{"formula": "bare TiSi₂ (001) substrate (C54 phase)", "case": "surface Ti atom (bonded to 8 Si, and to N of the adsorbate; 0.1 Å above the adsorbate-free surface's top heavy atom; one of 2 alike) beside intact adsorbed Sn(NMe2)4, adsorbed at an areal density of 0.64/nm²", "xc": "r2SCAN+rVV10", "remark": "the thin slab distorts; the surface is metastable, as it has a lower form; partly dissociated, with a bond stretched by over 18%; at best metastable, as a reacted form is lower", "minimum Ti–Si bond length [Å]": 2.63, "Ti-Si bond length (max) [Å]": 2.96, "Ti–N bond length to the adsorbate [Å]": 2.06}